Computed values

compound; symmetry; system; theory; remark; result
ordered InP0.6Sb0.4; C2, monoclinic; (100)-oriented surface, film 9.7 angstroms in thickness; r²SCAN; -; calculated Eg 1.19 eV
As2CsRu2; I4/mmm, tetragonal; (101)-oriented surface, film 15.5 angstroms in thickness; PBEsol; -; calculated Eg 0.00 eV
magnesium molybdate (MgMoO4); P4/nbm, tetragonal; -; HSE03; -; conduction-band effective mass 1.22 m0
AlPd2; I4/mmm, tetragonal; (101)-oriented surface, film 14.1 angstroms in thickness; PBEsol; doubtful; DOS near EF (about ±0.2 eV) 0.372 states/eV per atom
Ge3Y5; P6_3/mcm, hexagonal; La incorporated on the Y sublattice (8-fold site), sublattice concentration 1/20; PBEsol; -; DOS near EF (about ±0.4 eV) 0.652 states/eV per atom
Al3CoSc3Sn2; P-62m, hexagonal; (10-10)-oriented surface, film 18.0 angstroms in thickness; r²SCAN; -; vacuum work function 3.93 eV
AgAl3; P4/nmm; (110) surface, 6.1 Å film; HSE06; -; calculated Eg 0.00 eV
Nb3ReSe8; Cm, monoclinic; 2D slab, 1 monolayer; HSE06+D3(BJ); -; calculated Eg 0.57 eV